Simulation summary

MACE-MPA-0 (machine-learned potential) gives Ti4N2PAs [P-6m2, hexagonal] a lowest optical phonon at the zone centre (negative if imaginary) of 137.4 cm⁻¹.

vdW-DF-cx predicts that HfIrGe [P-6m2, hexagonal] (remark: without LO-TO splitting) has a highest zone-center phonon frequency of 247 cm⁻¹.

HSE06+D3(BJ) gives V2Te [P4/nmm, tetragonal] a calculated band gap of 0.0 eV.

r2SCAN+D3(BJ)-ATM gives SiSO [I212121, orthorhombic] a static dielectric constant of 6.